## monoclinic ordered In0.25Al0.75As0.25Sb0.75 in Pm, substitutional tellurium impurity at the antimony site (next to 2 Al and 2 In), substitution level 1/12
DFT (PBEsol) results
calculated widest gap near the Fermi level: 0.297 eV
calculated gap between filled and empty levels: 0.000 eV

## Na2TlPS4 in I-42m, (100) surface, 7.0 Å film
HSE06 hybrid DFT results
calculated smallest direct gap: 3.376 eV

## hexagonal Al3IrTi2 in P6_3/mmc, substitutional silver impurity at the iridium site, substitution level 1/6
HSE06 hybrid DFT results
remark: doubtful
net spin moment of the cell: 16.11 μB

## tetragonal InAg2Au in I-4m2, (100) surface plane, 6.3 Å thick film
HISS results
work function: 4.28 eV